formula & space group & case & method & remark & result \\
\hline
tetragonal Pd2SrGe2 & I4/mmm & As incorporated on the Ge sublattice (AsGe), 1 out of 10 & r2SCAN & - & average DOS within approximately ±0.4 eV of the Fermi level 0.507 states/eV per atom \\
trigonal W2TaTi & P-3m1 & - & MS2 & - & average DOS within approximately ±0.4 eV of the Fermi level 1.011 states/eV per atom \\
Li4Ag2PbBi & R3m & - & PBE & - & average DOS within approximately ±0.4 eV of the Fermi level 0.194 states/eV per atom \\
tetragonal NbTiHf2O8 & I-4m2 & - & r2SCAN & doubtful & average DOS within approximately ±0.4 eV of the Fermi level 0.286 states/eV per atom; spin polarization P close to the Fermi level 97.50 % \\
tetragonal Rh6YLaB2 & P4/mmm & - & LDA (VWN) & doubtful & average DOS within approximately ±0.4 eV of the Fermi level 0.566 states/eV per atom \\
LaLuTe6 & - & neutral Te vacancy (VTe) (next to 4 La and 1 Lu) in a sheet, 32-atom supercell & PBE & doubtful & average DOS within approximately ±0.4 eV of the Fermi level 0.249 states/eV per atom \\
monoclinic ordered ZrAs1.25P0.75 & Pm & Sb incorporated on the As sublattice (SbAs) (site 3 of 5), doped with 20% antimony & PW91 & - & average DOS within approximately ±0.4 eV of the Fermi level 0.192 states/eV per atom \\
orthorhombic BiSn2Sr4SbP4 & Fmm2 & Ba incorporated on the Sr sublattice (BaSr) (next to 5 P and 1 Sn), 1 out of 8 & PBE & - & average DOS within approximately ±0.4 eV of the Fermi level 0.319 states/eV per atom \\
cubic Cu2Na & Fd-3m & Li incorporated on the Cu sublattice (LiCu), 1 out of 16 & AM05 & - & average DOS within approximately ±0.4 eV of the Fermi level 0.277 states/eV per atom \\
orthorhombic GaLuB4 & Cmmm & - & PBEsol & doubtful & average DOS within approximately ±0.4 eV of the Fermi level 0.127 states/eV per atom \\
orthorhombic NiYC2 & Amm2 & - & PBEsol & - & average DOS within approximately ±0.4 eV of the Fermi level 0.312 states/eV per atom \\
monoclinic Si8Ge7C & Pm & - & PBE & - & average DOS within approximately ±0.4 eV of the Fermi level 0.081 states/eV per atom; mixing energy relative to SiGe and SiC in the Pm structure 65.76 meV per atom \\
cubic PtNi7 & Fm-3m & Cu incorporated on the Ni sublattice (CuNi) (next to 12 Ni), 1 out of 28 & PBE & - & average DOS within approximately ±0.4 eV of the Fermi level 1.500 states/eV per atom; spin polarization P close to the Fermi level -63.32 %; total magnetic moment per cell 18.3 μ_B; highest spin magnetic moment among all atomic sites 0.818 μ_B \\
FeB-type ZrSi & - & Al incorporated on the Si sublattice (AlSi), -1.6% equibiaxial strain parallel to (001), Al doping level 25% & revPBE & - & average DOS within approximately ±0.4 eV of the Fermi level 0.376 states/eV per atom \\
rock salt VC & - & neutral H interstitial defect (H(i)), 32-atom supercell & RPBE+U & - & average DOS within approximately ±0.4 eV of the Fermi level 0.496 states/eV per atom \\
tetragonal ScGaInSb3 & I4mm & Hg incorporated on the In sublattice (HgIn), 1 out of 5 & PBEsol & - & average DOS within approximately ±0.4 eV of the Fermi level 0.471 states/eV per atom \\
Y3ScCu4 & Im-3m & - & r2SCAN & - & average DOS within approximately ±0.4 eV of the Fermi level 0.643 states/eV per atom \\
tetragonal ordered Ta0.5Nb0.5Se4 & P422 & - & PW91 & - & average DOS within approximately ±0.4 eV of the Fermi level 0.273 states/eV per atom \\
orthorhombic SnInMg2 & Cmmm & - & PBE & doubtful: the k-mesh, or the interpolation on it, may be too coarse & average DOS within approximately ±0.4 eV of the Fermi level 0.388 states/eV per atom \\
tetragonal PdIrGe & P4/nmm & - & r2SCAN & - & average DOS within approximately ±0.4 eV of the Fermi level 0.604 states/eV per atom \\
WC & Immm & Ge substituting for C, under -1.5% of biaxial strain in the (110) plane, 1 in 16 & PBE & - & average DOS within approximately ±0.4 eV of the Fermi level 0.474 states/eV per atom \\
TiW2CN2 & P-6m2 & - & r2SCAN & - & average DOS within approximately ±0.4 eV of the Fermi level 0.224 states/eV per atom \\
α-Ti & - & Hf substitutional (HfTi), doped with 4.17% hafnium & revPBE & - & average DOS within approximately ±0.4 eV of the Fermi level 1.161 states/eV per atom \\
cubic BiCsO3 & Pm-3m & - & revPBE & - & average DOS within approximately ±0.4 eV of the Fermi level 0.617 states/eV per atom \\